Calculated properties

Compound; Symmetry; Case; Functional; Remark; Quadrupole coupling eQVzz/h of ²⁷Al [MHz]; Net spin on the atom (in its Voronoi cell) [electrons]
aluminium nitride; -; substitutional yttrium impurity at the aluminum site complexed with a substitutional titanium impurity at the aluminum site, charge 0, spin 1/2, about Cs symmetry, nucleus: Al with 4 N at 1.87 to 1.91 Å, 2.95 Å from the atom with the most spin, mean of 2 alike; DD-PBE0 on HSE06 geometries; -; -2.73; 0.003
α-aluminium oxide; #167; substitutional zinc impurity at the aluminum site complexed with a substitutional zinc impurity at the aluminum site, charge +1, spin 3/2, about C1 symmetry, nucleus: Al with 6 O at 1.83 to 1.98 Å, 1.95 Å from the atom with the most spin; PBEsol on HSE06 geometries; the ground state is unsure; 2.85; -0.006